| compound | system | method | remark | mean length of the intact back bonds to O after the modification (surface In bonded to 1 Cl of the added atoms) [Å] |
|---|---|---|---|---|
| a rearranged form of amorphous InGaZnO4 with OH, after adsorbing 5.2 HCl per nm² | 1.16 nm² cell | r2SCAN+rVV10 | a rebuilt layer, which a real surface needn't reach; one patch of a glass that a learned potential made | 2.188 |